Computed values

When the gas-phase protolysis WH2Cp2 + CH3C(O)OH → WH2(CH3C(O)O)Cp + CpH is calculated with ωB97X-D3(BJ), the bond length r(W–C) (reactant 1, reacting bond) is 2.22 angstrom, the W-C Mayer BO (reacting bond, reactant 1) is 2.46, the q_Hirshfeld(W) in the first reactant is 0.17 e, the length of the reacting H–O bond in the second reactant is 0.97 angstrom and the Mayer bond order of the second reactant's reacting hydrogen–oxygen bond is 0.95.